Calculated properties

| compound | case | theory | remark | result |
|---|---|---|---|---|
| V_O with 2 N substituted for 2 adjacent O near the amorphous SiO₂/amorphous InGaZnO₄ interface (model 2) | in the amorphous InGaZnO₄, 3.2 Å away from interface 1 | hybrid DFT (HSE06) | one site in one model; this method missed its lab check | 14N isotropic hyperfine interaction at the main spin-bearing atom, charge state +1 30.5 MHz |
| V_O + NH complex near the a-Al₂O₃/a-InGaZnO₄ interface | in the amorphous Al₂O₃, 2.0 Å away from interface 1 | hybrid DFT (HSE06) | one site in one model; this method missed its lab check | 14N isotropic hyperfine interaction at the main spin-bearing atom, charge state +1 28.1 MHz |
| V_O with added N near the a-HfO₂/a-In₂O₃ interface | in the amorphous HfO₂, 5.4 Å away from interface 1 | hybrid DFT (HSE06) | one site in one model; the defect moves or rebonds away from this site; this method missed its lab check | 14N isotropic hyperfine interaction at the main spin-bearing atom, charge state +4 45.9 MHz |
| N on O's site with added H near the interface of amorphous Al2O3 on bixbyite In2O3(001) | 2.5 Å into the bixbyite In2O3 from interface 1 | hybrid DFT (HSE06) | one site in one model; the passivant doesn't stay bonded at the defect; its depth differs with its charge; this method missed its lab check | 14N isotropic hyperfine interaction at the main spin-bearing atom, charge state +1 24.5 MHz |
| an O vacancy with added N near the interface of amorphous HfO2 on amorphous InGa3Zn2O8 | 5.8 Å into the amorphous HfO2 from interface 1 | hybrid DFT (HSE06) | one site in one model; this method missed its lab check | 14N isotropic hyperfine interaction at the main spin-bearing atom, charge state +3 25.6 MHz |
| V_O with added N near the a-Al₂O₃/a-InGaZn₄O₇ interface | in the amorphous InGaZn₄O₇, 6.4 Å away from interface 1 | hybrid DFT (HSE06) | one site in one model; this method missed its lab check | 14N isotropic hyperfine interaction at the main spin-bearing atom, charge state +3 21.8 MHz |
| substitutional nitrogen (N_O) with additional hydrogen near the a-HfO₂/a-In₃GaZn₂O₈ heterointerface | in the amorphous In₃GaZn₂O₈, 6.4 Å away from interface 1 | hybrid DFT (HSE06) | one site in one model; the passivant doesn't stay bonded at the defect; this method missed its lab check | 14N isotropic hyperfine interaction at the main spin-bearing atom, charge state +3 34.8 MHz |
| an O vacancy with added N near the interface of amorphous HfO2 on amorphous InGaZn4O7 | 2.7 Å into the amorphous InGaZn4O7 from interface 1 | hybrid DFT (HSE06) | one site in one model; this method missed its lab check | 14N isotropic hyperfine interaction at the main spin-bearing atom, charge state +2 41.5 MHz |
| •N=Si2 center near the Si₃N₄ interface with polar GaN surfaces | 3.3 Å deep in a-Si₃N₄ on Ga-face GaN (0001), interface 1 | hybrid DFT (HSE06) | one site in one model; this method missed its lab check | 14N isotropic hyperfine interaction at the main spin-bearing atom, charge state 0 25.2 MHz |
| Ga vacancy near the interface of Al2O3 on GaN(0001) | GaN (0001̄) N-face against Al₂O₃, interface 2, 4.2 Å into GaN, site bonded to 4 N | hybrid DFT (HSE06) | one site in one model; the defect moves or rebonds away from this site; this method missed its lab check | 14N isotropic hyperfine interaction at the main spin-bearing atom, charge state +4 63.1 MHz |
| V_O with added N near the a-Al₂O₃/a-InGa₃Zn₂O₈ interface | in the amorphous InGa₃Zn₂O₈, 0.8 Å away from interface 2 | hybrid DFT (HSE06) | one site in one model; this method missed its lab check | 14N isotropic hyperfine interaction at the main spin-bearing atom, charge state 0 28.1 MHz |
| an O vacancy with added N near the interface of orthorhombic Hf0.5Zr0.5O2(100) on amorphous SiO2 | 0.7 Å into the orthorhombic Hf0.5Zr0.5O2 from interface 1 | hybrid DFT (HSE06) | one site in one model; this method missed its lab check | 14N isotropic hyperfine interaction at the main spin-bearing atom, charge state +2 30.6 MHz |